First-principles data

formula & system & method & remark & result \\
\hline
gaseous SnCl2(OiPr)2 & - & PBE0-D3(BJ) & - & Sn-Cl bond length (central atom to ligand) 2.315 Å; Sn-O bond length (central atom to ligand) 1.930 Å; intrinsic atomic orbital charge on the central Sn 1.56 e; Bader charge of the central Sn atom 2.27 e \\
the gas-phase oxidative addition Ru(CH2CHCHCH2)(CO)2 + SiH2Cl2 → Ru(CH2CHCHCH2)(SiH2Cl)Cl(CO)2 & - & transition-state theory with Eckart tunneling on r2SCAN-D4//ωB97X-D3(BJ) & the same calculation in ωB97M-V missed its lab check on rates; overstated, as the saddle lies below the reactants; may be far slower at low pressure & log₁₀[k$_∞$(100 °C)/(cm³ molec⁻¹ s⁻¹)] -15.2; log₁₀[k$_∞$(200 °C)/(cm³ molec⁻¹ s⁻¹)] -15.4; log₁₀[k$_∞$(300 °C)/(cm³ molec⁻¹ s⁻¹)] -15.5; log₁₀[k$_∞$(400 °C)/(cm³ molec⁻¹ s⁻¹)] -15.6 \\
TiO$_2$:B,F (rutile, 1 B_Ti + 1 F_O in 8 f.u.) & minimum-energy configuration among those examined, no residual stress, sp. gr. P1, rutile parent-cell axes (a ≤ b) & DFT-PBEsol & not checked against measurements & unit cell parameter a 4.581 Å; b-axis lattice constant 4.676 Å; lattice constant c 2.909 Å; formula unit volume V$_{fu}$ 31.15 Å³; maximum deviation from 90° of the angles between lattice vectors 0.5 ° \\
NH$_2$(ads) on F-precovered Ir(111) with an F areal density of 7.8 × 10^14 cm⁻² & supercell area of 1.03 nm² & optB88-vdW//rev-vdW-DF2 & the same calculation in rev-vdW-DF2 missed its lab check on clean surfaces & energy of formation from NH$_3$(g) and H$_2$(g) -1.04 eV; shift in adsorption energy vs. the clean surface (positive if weaker) -0.57 eV \\
amorphous InGaZnO4 & O atom (of a hydroxyl; neighbours Ga at 1.89 Å (which has 5 O), In at 2.08 Å (5 O); H at 1.013 Å; 1.01 Å from the defect) at interstitial H (charge +1; as a hydroxyl; nearest metals Ga at 2.5 Å, In at 2.6 Å, In at 2.7 Å, In at 2.9 Å and Ga at 2.9 Å) & r2SCAN ΔSCF & a learned potential made the glass; includes a lasting rearrangement of the glass; without the cell's charged background, about 0.2 eV higher per unit of positive charge & E$_B$(O 1s) − ⟨E$_B$(O 1s, defect-free film)⟩ 0.98 eV \\
gaseous ZrCl3Br & name: bromotrichlorozirconium & B2GP-PLYP-D3(BJ)//ωB97X-D3(BJ) & not checked against measurements & AIE 10.80 eV; vertical electron affinity EA_v 1.02 eV; adiabatic EA 1.57 eV; negative-ion vertical detachment energy 2.13 eV \\
CH$_3$C(CH$_2$)(CH$_3$)NH$_2$ adsorbed on the Mo(110) surface & - & optB88-vdW//rev-vdW-DF2 & the same calculation in rev-vdW-DF2 missed its lab check & formation energy (gas-phase references: CH$_4$, NH$_3$, H$_2$) 1.40 eV \\
gas-phase dissociative ionization e⁻ + ZrCl4(py) → ZrCl4 + pyridine⁺ + 2 e⁻ & py: pyridine & ωB97M-V//ωB97X-D3(BJ) & not checked against measurements & E$_{th}$ (thermochemical, 0 K) 10.11 eV \\